DFT (r2SCAN) predicts that a Ni-for-Pb substitution in B1 lead telluride (1 of 16 replaced) has a total spin magnetic moment of the cell of 2 μ_B and a largest local spin magnetic moment μ_spin of 1.336 μ_B.

SCAN+rVV10 predicts that Pb substituting for Li in Li2GeF6 in P42/mnm (1 in 8) has a total spin magnetic moment of the cell of 1 μ_B and a largest local spin magnetic moment μ_spin of 0.420 μ_B.

DFT (r2SCAN) predicts that a neutral vacant Mg site in BaFMgP in P4/nmm (64-atom supercell) has a total spin magnetic moment of the cell of 2 μ_B and a largest local spin magnetic moment μ_spin of 0.259 μ_B.

DFT (r2SCAN) predicts that a neutral Zn vacancy in SrZn2F6 in P-31m (27-atom cell) has a total spin magnetic moment of the cell of 2 μ_B and a largest local spin magnetic moment μ_spin of 0.195 μ_B.

mBJ predicts that an Y-for-Mg substitution in wolframite-type magnesium tungstate in P2/c (1 of 4 replaced) has a total spin magnetic moment of the cell of 1 μ_B and a largest local spin magnetic moment μ_spin of 0.722 μ_B.

DFT-LDA predicts that a neutral vacant W site (next to 6 S) in STeW in P-6m2 (24-atom supercell) (remark: doubtful) has a total spin magnetic moment of the cell of 0.005 μ_B.

DFT (r2SCAN) predicts that a neutral vacant O site (site 1 of 3) in layered perovskite K2O7SrTa2 (24-atom supercell) (remark: doubtful: the moment doesn't fit the electron count, so bands are partly filled on this k-mesh) has a total spin magnetic moment of the cell of 1.25 μ_B and a largest local spin magnetic moment μ_spin of 0.114 μ_B.

HSEsol predicts that a neutral vacant Sb site (next to 1 Al and 3 In) in Al2As2InSb in P3m1 (48-atom supercell) (remark: doubtful) has a total spin magnetic moment of the cell of 0.031 μ_B and a largest local spin magnetic moment μ_spin of 0.016 μ_B.

r2SCAN+rVV10 predicts that a H-for-O substitution (site 2 of 2) in a sheet of MoO2Cl2 (molybdenum dichloride dioxide) (1 of 8 replaced) has a total spin magnetic moment of the cell of 1 μ_B.

DFT (r2SCAN) gives a Rh-for-Ge substitution in lithium niobate-type zinc metagermanate (x_Rh = 25%) a total spin magnetic moment of the cell of 1 μ_B and a largest local spin magnetic moment μ_spin of 0.522 μ_B.

DFT (PBEsol) gives a N-for-S substitution (next to 2 Ag and 2 Ga) in AgGa2IS3 in Cm (1 of 15 replaced) (remark: doubtful: it relaxed to a cell whose proportions differ from the given one's by over 8%) a total spin magnetic moment of the cell of 0.914 μ_B and a largest local spin magnetic moment μ_spin of 0.214 μ_B.

DFT (PBEsol) predicts that a neutral vacant Sn site in ordered Sn0.125Ge0.125Si0.75 in Pmm2 (32-atom supercell) (remark: doubtful) has a total spin magnetic moment of the cell of 0.393 μ_B and a largest local spin magnetic moment μ_spin of 0.055 μ_B.